First-principles data

- O$_3$S$_3$Si$_2$Sr$_2$ (space group No. 69): SevenNet-l3i5 (machine-learned potential) isotropic shear modulus μ (Hill approximation) 61.95 GPa, Hill-averaged Young's modulus 152.1 GPa, highest zone-center phonon frequency of the computed cell 459.2 cm⁻¹, Poisson's ratio from the Hill-averaged bulk and shear moduli 0.228, polycrystalline longitudinal elastic wave velocity v$_l$ 6.520 km s⁻¹, transverse acoustic velocity v$_T$ in polycrystalline form 3.871 km s⁻¹
- hexagonal La2O3 (space group P-3m1): PBEsol isotropic shear modulus μ (Hill approximation) 43.67 GPa, Hill-averaged Young's modulus 117.2 GPa, elastic tensor component C$_{11}$ 215.9 GPa, elastic tensor component C$_{12}$ 130.7 GPa, elastic tensor component C$_{13}$ 86.39 GPa, elastic tensor component C$_{33}$ 133.3 GPa
- AuSr$_2$ (space group No. 58): SevenNet-l3i5 (machine-learned potential) isotropic shear modulus μ (Hill approximation) 6.42 GPa, Hill-averaged Young's modulus 17.74 GPa, Poisson's ratio from the Hill-averaged bulk and shear moduli 0.382, polycrystalline longitudinal elastic wave velocity v$_l$ 2.676 km s⁻¹, transverse acoustic velocity v$_T$ in polycrystalline form 1.171 km s⁻¹, θ$_D$^el 111.5 K
- Ru₂IrRhCo₃ (space group Pm): PET-OMat-S (machine-learned potential) isotropic shear modulus μ (Hill approximation) 130.9 GPa, Hill-averaged Young's modulus 326.7 GPa, highest zone-center phonon frequency of the computed cell 257.9 cm⁻¹, excess enthalpy over a mechanical mixture of R3m Ru$_2$Rh$_2$Co$_3$ and R3m Ru$_2$Ir$_2$Co$_3$ -2.834 meV/atom, Poisson's ratio from the Hill-averaged bulk and shear moduli 0.248, polycrystalline longitudinal elastic wave velocity v$_l$ 5.619 km s⁻¹
- GeNTi$_2$ (space group No. 166): PET-OMat-S (machine-learned potential) isotropic shear modulus μ (Hill approximation) 40.29 GPa, Hill-averaged Young's modulus 110.8 GPa, elastic tensor component C$_{11}$ 208.3 GPa, elastic tensor component C$_{12}$ 99.07 GPa, elastic tensor component C$_{13}$ 121.6 GPa, elastic tensor component C$_{33}$ 242.6 GPa
- CuHfIrSc (space group No. 216): SevenNet-0 (machine-learned potential) isotropic shear modulus μ (Hill approximation) 16.43 GPa, Hill-averaged Young's modulus 47.53 GPa, elastic tensor component C$_{11}$ 154.5 GPa, elastic tensor component C$_{12}$ 143.0 GPa, elastic tensor component C$_{44}$ 32.07 GPa, Poisson's ratio from the Hill-averaged bulk and shear moduli 0.446
- C$_4$Ta$_2$WZr (space group No. 160): MACE-MPA-0 (machine-learned potential) isotropic shear modulus μ (Hill approximation) 189.8 GPa, Hill-averaged Young's modulus 483.1 GPa, elastic tensor component C$_{11}$ 588.1 GPa, elastic tensor component C$_{12}$ 212.0 GPa, elastic tensor component C$_{13}$ 255.2 GPa, elastic tensor component C$_{33}$ 568.9 GPa
- Ge$_3$MoZr$_4$ (space group No. 140): PET-OMat-S (machine-learned potential) isotropic shear modulus μ (Hill approximation) 55.85 GPa, Hill-averaged Young's modulus 147.2 GPa, elastic tensor component C$_{11}$ 242.3 GPa, elastic tensor component C$_{12}$ 103.1 GPa, elastic tensor component C$_{13}$ 66.32 GPa, elastic tensor component C$_{33}$ 254.1 GPa
- NaScBi2O6 (space group R3): SevenNet-0 (machine-learned potential) isotropic shear modulus μ (Hill approximation) 37.95 GPa, Hill-averaged Young's modulus 99.11 GPa, elastic tensor component C$_{11}$ 152.4 GPa, elastic tensor component C$_{12}$ 73.20 GPa, elastic tensor component C$_{13}$ 56.89 GPa, elastic tensor component C$_{33}$ 106.0 GPa
- AgBa$_2$O$_6$Sb (space group No. 87): PBEsol+D3(BJ) isotropic shear modulus μ (Hill approximation) 38.52 GPa, Hill-averaged Young's modulus 104.6 GPa, elastic tensor component C$_{11}$ 211.5 GPa, elastic tensor component C$_{12}$ 92.43 GPa, elastic tensor component C$_{13}$ 96.89 GPa, elastic tensor component C$_{33}$ 133.3 GPa
- CuFe$_3$Ni$_2$Pd (space group No. 1): EAM (force field) isotropic shear modulus μ (Hill approximation) 37.14 GPa, Hill-averaged Young's modulus 102.5 GPa, highest zone-center phonon frequency of the computed cell 257.9 cm⁻¹, Poisson's ratio from the Hill-averaged bulk and shear moduli 0.380, polycrystalline longitudinal elastic wave velocity v$_l$ 4.630 km s⁻¹, transverse acoustic velocity v$_T$ in polycrystalline form 2.035 km s⁻¹
- MnPdTe$_4$ (space group No. 12): MACE-MPA-0 (machine-learned potential) isotropic shear modulus μ (Hill approximation) 16.20 GPa, Hill-averaged Young's modulus 42.95 GPa, Poisson's ratio from the Hill-averaged bulk and shear moduli 0.326, polycrystalline longitudinal elastic wave velocity v$_l$ 2.955 km s⁻¹, transverse acoustic velocity v$_T$ in polycrystalline form 1.502 km s⁻¹, θ$_D$^el 169.4 K